DFT results

Ti2AlN(0001)/triclinic HfZrO4(001) [baddeleyite (001)] interface by r2SCAN+rVV10 (remark: this method failed a lab check: work of separation) -> work of separation 2.95 J/m²
Ti5Te4(100)/ScAl3N4(010) [wurtzite (11-20)] interface by r2SCAN+rVV10 (remark: this method failed a lab check: work of separation) -> work of separation 0.55 J/m²
VN(100)/Ge2Sb2Te5(0001) interface by r2SCAN+rVV10 (remark: this method failed a lab check: work of separation) -> work of separation 0.51 J/m²
Cu2CdSiTe4(001)/ZnSe2(100) interface by r2SCAN+rVV10 -> work of separation 0.58 J/m², shortest distance across 2.41 Å, interface dipole -0.13 eV